Computed values

## RbCdNiCl6 (space group C2)
r2SCAN+U+rVV10 results
mean Bader charge (Rb): 0.89 e
mean Bader charge (Cd): 1.22 e
mean Bader charge (Ni): 1.19 e
mean Bader charge (Cl): -0.55 e

## tetragonal Fe2TmGe2 (space group I4/mmm)
DFT (r2SCAN) results
shear modulus: 56.5 GPa
Young's modulus: 146 GPa
Poisson ratio: 0.29
density: 8.68 g/cm³
hydrostatic bulk modulus: 117 GPa
universal anisotropy index: 0.43

## trigonal InHgSeI (space group P3m1)
r2SCAN+rVV10 results
electron density of states mass: 0.14 m_e
effective density of conduction states at 300 K: 1.3e+18 per cm³
distance to the next conduction band: 2.52 eV
hole mass: 0.44 m_e
hole density of states mass: 1.3 m_e
effective density of valence states at 300 K: 3.8e+19 per cm³

## orthorhombic Rh6Mg5Te (space group Cmmm)
DFT (r2SCAN) results
nearest neighbours (Rh–Te): 2.64 Å
nearest neighbours (Mg–Rh): 2.65 Å

## trigonal CdPmTlCl6 (space group P-31c)
r2SCAN+rVV10 results
remark: 4f levels left out
theoretical least direct gap: 3.91 eV
theoretical band gap with spin-orbit coupling: 3.87 eV
theoretical least direct gap with spin-orbit coupling: 3.87 eV

## triclinic Cr2Al16Y7Ca5Si2O48 (space group P1)
r2SCAN+U results
theoretical least direct gap: 0.36 eV

## orthorhombic AlOCl (space group Pca21)
r2SCAN+rVV10 shifted to the HSE06 gap results
refractive index at long wavelengths: 1.63
electronic permittivity: 2.64
refractive index at 589 nm: 1.64
birefringence at long wavelengths: 0.074
birefringence at 589 nm: 0.079
Abbe number: 55

## tetragonal Pt3PdBa2Ge4 (space group P-4m2)
DFT (r2SCAN) results
electrons per atom (filled shells, Ba 5p): 6.0
band centre from the Fermi level (filled shells, Ba 5p): -13.14 eV
electrons per atom (filled shells, Pd 4d): 9.3
band centre from the Fermi level (filled shells, Pd 4d): -3.34 eV
electrons per atom (filled shells, Pt 5d): 9.0
band centre from the Fermi level (filled shells, Pt 5d): -3.50 eV

## NiSb2O6 (space group P321)
r2SCAN+U results
volume: 11 Å³ per atom

## orthorhombic Sn2RhSr3 (space group Pnma), 119Sn Mössbauer spectrum
DFT (r2SCAN) results
mean isomer shift against CaSnO3 or SnO2: 1.96 mm/s

## monoclinic BaSiS3 (space group C2/c)
r2SCAN+rVV10 shifted to the HSE06 gap results
refractive index at long wavelengths: 2.05
electronic permittivity: 4.20
refractive index at 589 nm: 2.12
birefringence at long wavelengths: 0.075
birefringence at 589 nm: 0.087
Abbe number: 21

## triclinic C10H13CuN3O6 (space group P-1)
r2SCAN+rVV10 results
volume: 9 Å³ per atom

## cubic Zn6AuCa12 (space group Im-3)
DFT (r2SCAN) results
site moments (Au): 0.11 μB

## monoclinic SnCs2SeS2 (space group C2/m)
hybrid DFT (HSE06) results
theoretical least direct gap: 3.22 eV
theoretical band gap with spin-orbit coupling: 3.08 eV
theoretical least direct gap with spin-orbit coupling: 3.15 eV

## cubic Al12Ni (space group Im-3)
DFT (r2SCAN) results
formation energy: 0.0 eV per atom

## cubic ZnCo2Hf (space group Fm-3m)
DFT (r2SCAN) results
interband ε2 (0.5 eV): 56
interband ε2 (0.75 eV): 34
interband ε2 (1 eV): 34
interband ε2 (1.25 eV): 27
interband ε2 (1.5 eV): 26
interband ε2 (2 eV): 21